Calculated properties

Within r²SCAN+rVV10, the reaction Mo(PhEt)2 → Mo(PhEt)* + PhEt* (Mo(PhEt)2 = bis(ethylbenzene)molybdenum) on bare Pt(111) (1.07 nm² cell) (remark: this method missed its lab check on barriers; crowded by its periodic images; from a constrained structure, not a true saddle; its electronic state is in doubt; the adsorbed molecule has a nearly broken bond) is found to have an E$_{a}$ from the adsorbed state of 0.78 eV.
Within scalar-relativistic ωB97M-V, an isolated pair of neutral O and Cr atoms (lowest electronic state found, spin-unrestricted) (remark: unlike r2SCAN's) is found to have a 2M_S at R = 0.125 Å of 0.00, a 2M_S at R = 0.15 Å of 0.00, a 2M_S at R = 1.2 Å of 2 and a 2M_S at R = 1.3 Å of 2.
HexSH adsorbed on amorphous Al2O3 with 7.2 OH per nm² (coverage 0.45 per nm², intact) was studied in HSE06-D3//r²SCAN+rVV10 (remark: not checked against measurements; one small patch, and a learned potential made the glass; the surface is metastable, as it has a lower form), where its adsorption energy E$_{ads}$ (negative = exothermic) equals -1.16 eV.
Within r²SCAN+rVV10, α-quartz SiO$_{2}$(0001) with 9.7 OH per nm² before adsorption, all in geminal Si(OH)2 pairs, after taking up 2.8 HF per nm² (1.44 nm² cell) is found to have a mean net atomic charge (Bader) of added H with 1 O neighbors of 0.62 e and a d(H-O), mean for added H bonded to 1 O of 0.973 Å.